Calculated properties

Crystal	Case	Theory	Remark	Net Al growth per cycle (300 °C) [atoms/nm²]	Net Ru growth per cycle (300 °C) [atoms/nm²]
thermal ALD, film: RuAl, starting surface: RuAl(100), Al-terminated, pulse sequence: RuF5, Al(CH3)3	doses: 10 Pa for 2 s then 100 Pa for 10 s, with 5 s purges	a mean-field microkinetic model on rev-vdW-DF2 (worse than guessing on published processes)	this model missed its lab check; saturation is unsure, as dense layers rebuild the surface; by-products leave only because the model's crowding weakens their binding; self-limited growth, with solid C favoured; the amount may depend on the film's assumed reach; not yet steady	2.8	2.0